According to PET-OMAD-S (machine-learned potential), trigonal Zn2HgCdS2Se2 (P3m1) (1/1 superlattice) has a mean atomic volume of 23.6 Å³ per atom. At the SevenNet-l3i5 (machine-learned potential) level, monoclinic Ta2ScLaO8 (Cm) shows a mean atomic volume of 13.9 Å³ per atom. According to PBE+D3(BJ), trigonal Al2Tl2SSe3 (P3m1) has a mean atomic volume of 26.2 Å³ per atom. At the PET-OMat-S (machine-learned potential) level, HfZrGeSiS2 (P-4m2) (2 + 2 superlattice) shows a mean atomic volume of 17.3 Å³ per atom.